Computed values

r²SCAN molecular dynamics run on Si(100)-(2×1), with one F on each dimer atom, one impact of a neutral 15 eV Ar atom, incident along the normal, aimed at a point 0.1 Å from the middle of the widest gap between the top atoms, on a line that passes 1.89 Å from Si 1.2 Å below the top and 0.15 Å from Si 2.5 Å below the top, slab at 0 K (remark: not checked against measurements; one trajectory, not a mean) finished: number of the slab's bonds left broken between the atoms that remain, after relaxing = 2, number of bonds newly made in the slab between the atoms left, after relaxation = 0.00